Calculated properties

Si$_{3}$Ge (space group C2/m, monoclinic); r2SCAN+SOC; V/N 21 Å³ per atom
Au$_{3}$SnBi$_{2}$ (space group Fmmm, orthorhombic); PBEsol; DOS within ~0.4 eV of E$_{F}$ 0.445 states/eV per atom; highest zone-center phonon frequency of the computed cell 133.9 cm-1
InGa2Sb3 (space group Cmc21); PET-OMAD-S (machine-learned potential); Voigt–Reuss–Hill shear modulus 22.65 GPa; Hill-averaged Young's modulus 58.26 GPa; highest zone-center phonon frequency of the computed cell 210.2 cm-1; isotropic Poisson ratio (VRH) 0.286; theoretical Vickers hardness (H$_{v}$, empirical model) 3.421 GPa; polycrystalline longitudinal sound velocity 3.661 km/s
LaSbO$_{4}$ (space group Cmmm, orthorhombic); LMBJ; harmonic mean of the directional hole effective masses 1.259 m_e
LuNi$_{4}$Au (space group F-43m, cubic); r2SCAN; DOS within ~0.2 eV of E$_{F}$ 0.923 states/eV per atom
BaAl4GeSi2 (space group P4/mmm); PBEsol; ΔE$_{f}$ -0.1 eV atom⁻¹
SbAsO$_{4}$ (space group I4$_{1}$md, tetragonal), using the RuAsO$_{4}$ cell parameters; r2SCAN; lowest Γ-point phonon frequency excluding acoustic modes (imaginary reported as negative) -191.2 cm-1
K2SeO3 (space group P-3m1); evGW0@PBEsol; computed band gap E$_{g}$ 7.2 eV
Li$_{3}$ClIBr (space group Cc, monoclinic); HSE06; computed band gap E$_{g}$ 5.5 eV
ZrIrGe (space group P-6m2, hexagonal); PBEsol; ΔE$_{f}$ -0.9 eV atom⁻¹
2H-WSe$_{2}$; HSE06+D3; computed band gap E$_{g}$ 1.5 eV; vs experiment: band gap 1.2 eV (indirect)
Cd$_{5}$HgSe$_{3}$Te$_{3}$ (space group P3m1, trigonal); r2SCAN+D4; harmonic mean of the directional hole effective masses 0.174 m_e
HfPdAgGa (space group F-43m); MACE-MPA-0 (machine-learned potential); lowest Γ-point phonon frequency excluding acoustic modes (imaginary reported as negative) 96.30 cm-1
GeSi$_{2}$ (space group I4$_{1}$/amd, tetragonal), +2.4% (001) biaxial strain; Tersoff (force field); V/N 21 Å³ per atom
Au$_{3}$SbSe$_{4}$ (space group P-43m, cubic); HSE06; ΔE$_{f}$ 0.2 eV atom⁻¹
ZnAlBO4 (space group I-4), +0.8% biaxial strain in the (001) plane; r2SCAN; lowest Γ-point phonon frequency excluding acoustic modes (imaginary reported as negative) 181.5 cm-1; direction-averaged optical dielectric constant 2.977; long-wavelength refractive index n$_{∞}$ averaged over polarisation directions 1.725; birefringence (n$_{e}$ − n$_{o}$) -0.010
Ta$_{2}$Se (space group P4/nmm, tetragonal), -2.4% strain along the [110] axis, no transverse cell relaxation; HSE06+D3(BJ); lowest Γ-point phonon frequency excluding acoustic modes (imaginary reported as negative) 74.30 cm-1
CaLa2Ga (space group P4mm); r2SCAN; resistivity–mean free path product in the basal plane 20.78 10⁻¹⁶ Ω m²; (ρλ)_c 73.39 10⁻¹⁶ Ω m²
YInGa$_{2}$N$_{4}$ (space group I-4, tetragonal); mBEEF; V/N 14 Å³ per atom
Gd$_{3}$ScO (space group Pm-3m, cubic), 1.5 GPa; PBEsol+SOC (remark: not the ground state); DOS within ~0.2 eV of E$_{F}$ 1.011 states/eV per atom; largest single-site spin moment (m$_{max}$) 6.812 Bohr magnetons; magnitude of the largest atomic orbital magnetic moment 0.053 Bohr magnetons
MgZn$_{4}$Se$_{2}$Te$_{3}$ (space group I-4m2, tetragonal), +1.2% uniaxial strain parallel to [001]; r2SCAN; strain energy per atom 0.496 meV atom⁻¹; σ (uniaxial, tension positive) 0.498 GPa
Sr$_{2}$FeTaO$_{6}$ (space group Fm-3m, cubic); PBEsol (remark: not the ground state); ΔE$_{f}$ -2.7 eV atom⁻¹
Co$_{7}$Au (space group Fm-3m, cubic); r2SCAN; DOS within ~0.2 eV of E$_{F}$ 0.959 states/eV per atom; DOS spin polarization near E$_{F}$ -72.75 %; largest single-site spin moment (m$_{max}$) 1.974 Bohr magnetons
PbScO2F (space group P21/m); SevenNet-0 (machine-learned potential); ΔE$_{f}$ -2.7 eV atom⁻¹